According to rev-vdW-DF2//r2SCAN+rVV10, the reaction [C4H9S]* + Ru(cymene)(chd) → [C4H9S]Ru(cymene)* + chd (Ru(cymene)(chd) = (1,3-cyclohexadiene)(p-cymene)ruthenium) at a full inhibitor layer of butanethiol (bound by BuSH → C4H9S* + ½ H2; 5.6 per nm²) on bare (100) face of TiN (1.78 nm² cell) (remark: not checked against measurements; from a constrained structure, not a true saddle; its electronic state is in doubt; the reference layer relaxed to a lower form) has an apparent barrier (transition state vs. separated reactants) of 6.47 eV and an activation barrier from the adsorbed state of 6.96 eV.

At the r2SCAN+rVV10 level, the reaction O-H* + MoCl5 → O-MoCl4* + HCl at a full inhibitor layer of (dimethylamino)trimethylsilane (bound by SiMe3(NMe2) + H* → SiC3H9* + C2H7N; 2.5 per nm²), less one molecule per cell, on α-cristobalite SiO2(101) with 4.9 single silanols per nm² (1.63 nm² cell) (remark: not checked against measurements; an unconfirmed saddle) shows an apparent barrier (transition state vs. separated reactants) of -0.24 eV, an activation barrier from the adsorbed state of 0.54 eV and a TS energy on the inhibited surface relative to that on the uninhibited surface, each at its best site of 0.75 eV.

At the transition-state theory on ωB97M-V//r2SCAN+rVV10 level, the reaction Hf(NMe2)4 → HfC8H24N4(H)* (in which the surface's O-H bond parts, with what it took from the surface in brackets; Hf(NMe2)4 = tetrakis(dimethylamido)hafnium) on (001)-oriented monoclinic HfO<sub>2</sub> with an aminated surface of 3.8 NH<sub>2</sub> bridges and 3.8 OH bridges per nm² (1.06 nm² cell, gas at 10 Pa) (remark: r2SCAN+rVV10 missed its lab check on sticking probabilities; crowded by its periodic images; the slab has a lower form; with estimated vibrations) shows a decadic logarithm of the rate coefficient in s⁻¹ for reaction out of the adsorbed state at 250 °C of 10.2.

At the rev-vdW-DF2//r2SCAN+rVV10 level, the reaction Hf(NMe2)4 → Hf(NMe2)3* + NMe2* (Hf(NMe2)4 = tetrakis(dimethylamido)hafnium) at a full inhibitor layer of chlorotrimethylsilane (bound by SiMe3Cl → SiC3H9* + Cl*; 2.0 per nm²) on bare W(110) (1.48 nm² cell) (remark: not checked against measurements; from a constrained structure, not a true saddle; the inhibitors move aside, over an unknown barrier; the top may be a constrained point on the way into the layer) shows an apparent barrier (transition state vs. separated reactants) of 0.28 eV.